Calculated properties

crystal  symmetry  case  theory  remark  result
splitting of surface-bound CNH<sub>2</sub> into surface-bound CNH and one hydrogen adatom on the silicon/titanium-terminated (131) face of C54 TiSi<sub>2</sub> (a-axis shortest, c-axis longest)  -  -  harmonic transition-state theory on optB88-vdW//rev-vdW-DF2  the same calculation in rev-vdW-DF2 missed its lab check on barriers  log10 of the forward rate constant in s⁻¹ at 200 °C 1.3; log10 of the forward rate constant in s⁻¹ at 300 °C 3.4; log10 of the forward rate constant in s⁻¹ at 400 °C 4.9; log10(k<sub>rev</sub>/s⁻¹) at 300 °C, per site at unit coverages 3.2
aqueous [NbF5(H2O)2]  -  pentagonal bipyramidal, singlet  ωB97M-V/SMD//B3LYP-D4 with no outer waters  -  smallest Wiberg bond order among the Nb–F bonds 0.67; WBI_max(Nb–F) 0.74; Wiberg index of the niobium–water bond 0.36
Ta  Im-3m, cubic  isolated [111] wire in vacuum, 0.49 nm in diameter,, 3 atoms per period  RPBE on rescaled r2SCAN geometries  not checked against measurements  excess energy with respect to bulk at 0 K 2.399 eV per atom; (E − E<sub>bulk</sub>)/A at 0 K (A the nominal surface area) 2.56 J/m²
H-terminated Si<sub>0.75</sub>Ge<sub>0.25</sub>(001)-(2×1) apart from the reaction site  -  reaction Cl* + H* → HCl(g) (recombinative desorption) at neighbouring atoms of two dimers in one row (Si-Cl and Si-H), periodic surface cell, 2.41 nm²  rev-vdW-DF2//r2SCAN+rVV10  not checked against measurements; one random arrangement of the alloy  reaction energy to the separated products 3.11 eV; ΔE<sub>r</sub> to the adsorbed product state, prior to desorption 2.86 eV; desorption energy of the gaseous product 0.25 eV
MgF2(110)  -  reaction Mg* + F* + Hacac(g) → Mg(acac)* + HF(g) at a top Mg atom (originally bonded to 5 F), 1.58 nm² cell  rev-vdW-DF2//r2SCAN+rVV10  not checked against measurements  reaction energy of the ligand's uptake -0.22 eV
interstitial O<sub>2</sub> in amorphous InGaZnO_x (In:Ga:Zn = 1:3:6)  -  next to a void, where at charge 0 it settles as molecular O<sub>2</sub> in the triplet state, both O atoms lacking bonds to metal cations  r²SCAN  a learned potential made the glass; not checked against measurements, and a related check on crystals missed; one site in one model; includes a lasting rearrangement of the glass  effective electron correlation energy (U) 0.19 eV
In-Ga-Zn oxide (amorphous, 1:2:1 metal atomic ratio)  -  Zn atom (bonded to 4 O; 3.90 Å from the defect) (the higher in coupling of 2 such) at an O vacancy (charge +2; the missing O was bonded to 1 In, 2 Ga and 1 Zn; nearest metals Ga at 2.4 Å, Zn at 2.5 Å, In at 2.5 Å, Ga at 2.8 Å and Ga at 3.6 Å)  LAK on r2SCAN geometries  such values missed their lab check; a learned potential made the glass  nuclear quadrupole coupling constant C_Q of ⁶⁷Zn 23.2 MHz
clean (0001) facet of Ru  -  reaction Hf(NEtMe)4 → C12H31HfN4* + H* (by C-H scission; Hf(NEtMe)4 = tetrakis(ethylmethylamido)hafnium) at a full inhibitor layer of ethanol (bound by EtOH → C2H5O* + ½ H2; 5.7 per nm²), less one molecule per cell,, simulation cell cross-section 1.57 nm²  r2SCAN+rVV10  not checked against measurements  E<sub>TS</sub> − E(separated reactants) 0.17 eV; activation barrier from the adsorbed state 0.96 eV; transition-state destabilization by the inhibitor (positive if raised), inhibited minus uninhibited surface at their respective best sites 3.63 eV; reaction energy from the separated reactants to the adsorbed products -0.70 eV